compound & space group & case & method & computed bandgap [eV] & experimental value \\
\hline
HgAlPSe & R3m & - & M05 & 2.6 & - \\
In4TeSeS2 & R3m & - & r²SCAN+D3(BJ) & 0.6 & - \\
HfZrGe$_2$O$_8$ & I$\bar{4}$ & - & PBEsol & 4.0 & - \\
TiMoSi & Fmmm & - & r²SCAN & 0.0 & - \\
AuGaS$_2$ & I$\bar{4}$2d & - & evGW@r²SCAN & 0.9 & - \\
BeAl$_2$TeSe$_3$ & P1 & - & HSE06 & 2.7 & - \\
Ti$_3$Zn$_2$NiInAl$_2$ & Amm2 & - & PBEsol & 0.0 & - \\
MgLaSn & I4/mmm & - & HISS & 0.0 & - \\
HfSnPtSeS$_5$ & P1 & - & HSE06 & 2.0 & - \\
AuRhO$_2$ & R$\bar{3}$m & - & M05 & 2.6 & - \\
Te$_2$O$_2$SeS & Pm & - & HSE12 & 2.4 & - \\
rock-salt MgSe & Fm-3m & +1.8% shear strain between [110] and [001] & HSE06 & 2.6 & unstrained MgSe (zinc blende, F-43m): band gap 4.05 eV (300 K) \\
Ga$_3$B$_2$NAs$_4$ & R3m & - & HISS & 0.0 & - \\
In$_5$GaP$_5$As & P3m1 & - & HSE06 & 0.9 & - \\
BaRu$_2$Sn & R$\bar{3}$m & - & HSE06 & 0.0 & - \\
InGa$_4$Sb$_5$ & Imm2 & - & HSE06 & 0.6 & - \\
Nb$_7$Au & P4/mmm & at 8 GPa & rev-vdW-DF2 & 0.0 & - \\
RbKAuAs & P2$_1$/m & -0.75% isotropic strain within the (010) plane & HSE06 & 1.6 & - \\
MgInAlO4 & R3m & +1% uniaxial strain along [0001] & HSE06 & 4.3 & - \\
KHg$_2$InSe$_4$ & I222 & - & PBEsol+D3(BJ) & 1.3 & - \\
AuCd & Pnma & with the lattice vectors of AuGa & LDA & 0.0 & - \\
Li$_2$MgGeTe$_4$ & I$\bar{4}$ & - & PBEsol0 & 2.6 & - \\
Au$_2$Ge$_2$BiSb & Pm & ε_[001] = -0.5%, uniaxial & WC & 0.0 & - \\
Zr$_3$S$_2$Te$_4$ & P3m1 & - & HSE12 & 0.0 & - \\
CaAgIn & I4/mmm & with the lattice vectors of CaMgIn & LDA & 0.0 & - \\
stannite CuZn$_2$InS$_4$ & I$\bar{4}$2m & ε_[110] = +0.8%, uniaxial & r²SCAN & 1.2 & - \\
Sr$_4$Bi$_2$O & I4/mmm & - & PBEsol & 0.8 & - \\
Li$_2$GeSSe$_2$ & Cmc2$_1$ & - & HISS & 3.3 & - \\
In$_3$Sn$_2$GeSb$_3$ & R3 & - & HSE06 & 0.0 & - \\
SrCaZrPbO6 & #146 & uniaxial strain ∥ [1-100]: -1.6% & GW (G₀W₀@PBEsol) & 3.7 & - \\
TiAuB & P$\bar{3}$m1 & - & HSE06 & 0.0 & - \\
La$_4$Sc & R$\bar{3}$m & at 2 GPa & HISS & 0.0 & - \\